When an In atom (bonded to 5 O; 2.75 Å from the defect) at interstitial H (charge +1; as a hydroxyl; nearest metals Zn at 2.5 Å, Zn at 2.6 Å, Zn at 2.6 Å, In at 2.7 Å and In at 3.2 Å) in amorphous InGaZnO4 with a low mass density of 5.24 g cm⁻³ is calculated with LAK on r2SCAN geometries (remark: such values missed their lab check, which had only other elements; a learned potential made the glass; includes a lasting rearrangement of the glass), the ¹¹⁵In C_Q is 236 MHz.